First-principles data

- bare tungsten(110), reaction MoCl5 → MoCl4* + Cl* at a full inhibitor layer of 1-hexene (bound by BuCHCH2 → C6H11* + ½ H2; 3.4 per nm²), cell footprint 1.48 nm², gas pressure set to 10 Pa: transition-state theory on rev-vdW-DF2//r²SCAN+rVV10 (remark: not checked against measurements; from a constrained structure, not a true saddle; other bonds change too; the adsorbed precursor is ionized, so this holds only at about one per cell; the inhibitors move aside, over an unknown barrier; the rate leaves out the wait in a deeper state, so may be far too fast; the top may be a constrained point on the way into the layer; with estimated vibrations) log10 of the net rate per site in s⁻¹ at 250 °C, for this reaction in the absence of competing ones 3.5, log10 of the net rate per site in s⁻¹ at 400 °C, for this reaction in the absence of competing ones 4.1, log10 of the net rate per site in s⁻¹ at 550 °C, for this reaction in the absence of competing ones 3.9